{"formula": "hexagonal Y8Si11", "sg": "No. 187", "xc": "r2SCAN", "volume [Å³ per atom]": 22.5}
{"formula": "cubic ordered Hf0.25Zr0.75N", "sg": "No. 221", "xc": "r2SCAN", "remark": "with spin-orbit coupling", "energy above competing phases [meV/atom]": 41}
{"formula": "Be2PbGeP4", "sg": "I-4", "xc": "DD-RSH-CAM with spin-orbit coupling", "calculated band gap [eV]": 0.71}
{"formula": "Ti5Al2C3 MAX phase", "xc": "r2SCAN", "shear modulus [GPa]": 132, "Young's modulus [GPa]": 309}
{"formula": "tetragonal Sr5Sn2Bi(112) slab", "sg": "No. 140", "xc": "r²SCAN+rVV10", "surface energy [J/m²]": 0.69}
{"formula": "hexagonal ScCoGe", "sg": "No. 189", "xc": "r2SCAN", "remark": "the magnetic order is undecided", "magnetic moment [μB per atom]": 0.12}
{"formula": "monoclinic Co5O8", "sg": "No. 12", "xc": "r2SCAN", "remark": "the magnetic order is undecided", "magnetic moment [μB per atom]": 0.00}
{"formula": "orthorhombic ordered Hf2.5Zr2.5Ga3(101) slab", "sg": "No. 38", "xc": "r2SCAN", "surface energy [J/m²]": 1.87}
{"formula": "monoclinic PtGeAs", "sg": "No. 10", "xc": "r2SCAN", "shear modulus [GPa]": 50, "Young's modulus [GPa]": 132}
{"formula": "U3Fe6Ge2", "sg": "Im-3m", "xc": "r2SCAN", "density [g/cm³]": 11.40, "energy above competing phases [meV/atom]": 25, "cohesive energy [eV/atom]": 4.89, "states at Fermi level [per eV per atom]": 0.99}
{"formula": "C16 Zr2Ni", "sg": "I4/mcm", "case": "(310) surface, no spin", "xc": "r2SCAN", "surface energy [J/m²]": 1.90}
{"formula": "trigonal LiPdBi2", "sg": "No. 164", "xc": "r²SCAN+rVV10", "volume [Å³ per atom]": 22.8}
{"formula": "tetragonal Sr2Fe2OSe2F2", "sg": "No. 139", "xc": "HSE06", "calculated least direct gap [eV]": 3.09}
{"formula": "monoclinic NbSiTe6", "sg": "No. 12", "xc": "r²SCAN+rVV10", "density [g/cm³]": 6.42, "energy above competing phases [meV/atom]": 60, "cohesive energy [eV/atom]": 3.54, "states at Fermi level [per eV per atom]": 0.45}
{"formula": "trigonal Ba4Ir2O9", "sg": "No. 164", "xc": "r2SCAN", "density [g/cm³]": 7.50, "energy above competing phases [meV/atom]": 25, "cohesive energy [eV/atom]": 5.27, "states at Fermi level [per eV per atom]": 0.17}
{"formula": "monoclinic K2Sr3Br8", "sg": "No. 5", "xc": "r²SCAN+U ΔSCF, scaled to measurement", "energy of Ce³⁺'s lowest 4f-5d absorption [eV]": 3.37, "energy of Ce³⁺'s 5d-4f emission [eV]": 3.25}
{"formula": "Sn2Si2O7", "sg": "P-1", "xc": "r2SCAN", "volume [Å³ per atom]": 12.6}
{"formula": "TiNb2Mo", "sg": "F-43m", "case": "dilute Cu solute", "xc": "r2SCAN", "heat of solution of Cu [eV]": -0.26, "heat of solution of Cu at saturation [eV]": 0.09, "change of volume by one atom of Cu [Å³]": -5.5, "excess of the heat at saturation over that from the element [eV]": 0.35}
{"formula": "orthorhombic ZnP", "sg": "No. 61", "xc": "r²SCAN+rVV10", "remark": "with most of the surface rearranged", "elongation of the equilibrium shape": 1.07, "flatness of the equilibrium shape": 1.093, "share of the equilibrium shape on its main form of face [%]": 63, "mean surface energy of the equilibrium shape [J/m²]": 0.87, "formation energy of a 5 nm particle [eV per atom]": -0.130, "sphericity of the equilibrium shape": 0.93}
{"formula": "Mg3Ga2Se6", "sg": "R3", "xc": "r2SCAN", "volume [Å³ per atom]": 26.5}
{"formula": "tetragonal Hf3In4", "sg": "No. 127", "xc": "PBEsol", "density [g/cm³]": 10.42, "energy above competing phases [meV/atom]": 134, "states at Fermi level [per eV per atom]": 0.75}
{"formula": "tetragonal CaIr2Si", "sg": "No. 141", "xc": "r2SCAN", "bulk modulus [GPa]": 158}
{"formula": "rock-salt tin antimonide", "sg": "No. 225", "xc": "r²SCAN+rVV10", "magnetic moment [μB per atom]": 0.00}
{"formula": "YNiB4", "sg": "I4/mmm", "xc": "r²SCAN+rVV10", "volume [Å³ per atom]": 9.9}
{"formula": "L21 Fe2MnSi(100) slab", "xc": "r2SCAN", "surface energy [J/m²]": 2.23}
{"formula": "cubic LiPd2Al(331) slab", "sg": "No. 225", "xc": "r2SCAN", "work function [eV]": 3.95}
{"formula": "orthorhombic ScNiCu(013) slab", "sg": "No. 74", "case": "no spin", "xc": "r2SCAN", "work function [eV]": 3.78}
{"formula": "hexagonal Hf2GeN", "sg": "No. 194", "case": "hydrogen in an interstitial position (H_i)", "xc": "r2SCAN", "binding energy of one added H atom [eV]": -0.46, "volume that one added H atom takes up [Å³]": 1.6, "change of the cell's net moment with one H atom added [μB]": 0.00}
{"formula": "tetragonal KSrNb2O6", "sg": "No. 123", "xc": "r²SCAN+rVV10", "magnetic moment [μB per atom]": 0.00}
{"formula": "Dy2Ru2Be", "sg": "Immm", "xc": "r2SCAN", "remark": "4f moments left out", "magnetic moment [μB per atom]": 0.00}
{"formula": "tetragonal In2GeS(110) slab", "sg": "No. 122", "xc": "r2SCAN", "remark": "on (110), C next to In, H to Ge", "barrier to splitting adsorbed CH4 in r2SCAN [eV]": 1.56, "barrier to splitting gaseous CH4 in r2SCAN [eV]": 1.457, "energy of CH4's fragments side by side in r2SCAN [eV]": 0.16, "transition-state energy for splitting CH4 in r2SCAN [eV]": 1.46}
{"formula": "tetragonal Rb2MgSnTe4", "sg": "No. 121", "case": "neutral tin monovacancy (V_Sn), Sn-rich", "xc": "r²SCAN+rVV10", "formation energy [eV]": 2.85}